First-principles data

| Compound | Space group | Method | Volume [Å³ per atom] |
|---|---|---|---|
| hexagonal AlNW2 | P63/mmc | PBEsol | 13 |
| CsTlI3 | Pm-3m | PBEsol | 45 |